compound, method, remark, segregation energy relative to the most stable site in bulk Rh (negative = favourable) [eV]
C diffusion along the Σ3 (111)[1-10] symmetric tilt grain boundary in fcc Rh, RPBE, the same calculation in r2SCAN missed its lab check, 0.00